| compound | space group | case | functional | remark | result | expt. |
|---|---|---|---|---|---|---|
| zinc-blende InP | F-43m | - | DFT-PBEsol | - | Voigt–Reuss–Hill shear modulus 32.03 GPa; Hill-averaged Young's modulus 82.82 GPa; C11 94.41 GPa; C12 52.69 GPa; C44 42.71 GPa | shear modulus = 34 GPa, Young's modulus = 86 GPa, C11 = 101.1 GPa (zincblende, 300 K), C12 = 57.3 GPa (zinc blende, 300 K), C44 = 46 GPa (cubic ZnS structure) |
| Ba₃HfSn₂O₉ | P4/mmm, No. 123 | - | MACE-MPA-0 (machine-learned potential) | - | Voigt–Reuss–Hill shear modulus 86.95 GPa; Hill-averaged Young's modulus 216.4 GPa; C11 262.3 GPa; C12 79.09 GPa; C13 80.81 GPa; C33 264.4 GPa | - |
| Al₂NP | R3m, No. 160 | - | MACE-MPA-0+D3(BJ) (machine-learned potential) | - | Voigt–Reuss–Hill shear modulus 51.18 GPa; Hill-averaged Young's modulus 133.7 GPa; C11 172.2 GPa; C12 76.45 GPa; C13 71.48 GPa; C33 268.8 GPa | - |
| trigonal Te | P3₁21, No. 152 | - | DFT-PBE | doubtful | Voigt–Reuss–Hill shear modulus 16.89 GPa; Hill-averaged Young's modulus 40.92 GPa; C11 34.08 GPa; C12 7.97 GPa; C13 21.40 GPa; C33 66.39 GPa | shear modulus = 16.7 GPa (A8), Young's modulus = 41 GPa, C11 = 32.8 GPa (trigonal, adiabatic), C12 = 8.6 GPa (trigonal, adiabatic), C13 = 24.9 GPa (single crystal), C33 = 71.7 GPa (trigonal, single crystal, 298 K) |
| CoPtNi₂ | Pmmm, No. 47 | - | SevenNet-0 (machine-learned potential) | - | Voigt–Reuss–Hill shear modulus 69.72 GPa; Hill-averaged Young's modulus 190.9 GPa; Poisson's ratio (Hill) 0.369; longitudinal sound velocity vl (polycrystalline) 5.142 km/s; polycrystalline transverse sound velocity 2.343 km/s; elastic Debye temperature θD 342.1 K | - |
| Ba₂HgO₃ | C2/c, No. 15 | - | MACE-MPA-0 (machine-learned potential) | - | Voigt–Reuss–Hill shear modulus 20.87 GPa; Hill-averaged Young's modulus 55.42 GPa; Poisson's ratio (Hill) 0.328; longitudinal sound velocity vl (polycrystalline) 3.429 km/s; polycrystalline transverse sound velocity 1.735 km/s; elastic Debye temperature θD 210.2 K | - |
| MgMnTe₂ | P3m1, No. 156 | - | PET-OMat-S+D3(BJ) (machine-learned potential) | not the ground state | Voigt–Reuss–Hill shear modulus 9.51 GPa; Hill-averaged Young's modulus 26.41 GPa; C11 54.94 GPa; C12 37.04 GPa; C13 28.03 GPa; C33 57.54 GPa | - |
| ordered Ga₀.₈₇₅Al₀.₁₂₅As₀.₇₅Sb₀.₂₅ | Pm, No. 6 | - | MACE-MPA-0 (machine-learned potential) | - | Voigt–Reuss–Hill shear modulus 29.01 GPa; Hill-averaged Young's modulus 74.32 GPa | - |
| CaPt2 | Fd-3m | on the lattice of CaAl2 | PET-OMat-S (machine-learned potential) | - | Voigt–Reuss–Hill shear modulus 33.20 GPa; Hill-averaged Young's modulus 86.47 GPa; C11 108.2 GPa; C12 55.32 GPa; C44 38.67 GPa; Poisson's ratio (Hill) 0.302 | - |
| BiTaS₂ | R-3m, No. 166 | - | PET-OMAD-S (machine-learned potential) | - | Voigt–Reuss–Hill shear modulus 34.64 GPa; Hill-averaged Young's modulus 92.68 GPa; C11 215.1 GPa; C12 77.03 GPa; C13 62.80 GPa; C33 96.87 GPa | - |
| GaY₅N₆ | P-6m2, No. 187 | - | PET-OMat-S (machine-learned potential) | - | Voigt–Reuss–Hill shear modulus 46.91 GPa; Hill-averaged Young's modulus 125.3 GPa; Poisson's ratio (Hill) 0.335 | - |
| ordered InP₀.₅As₀.₅ | P3m1, No. 156 | - | DFT-PBEsol | - | Voigt–Reuss–Hill shear modulus 28.22 GPa; Hill-averaged Young's modulus 73.09 GPa; C11 101.5 GPa; C12 44.68 GPa; C13 31.82 GPa; C33 115.3 GPa | - |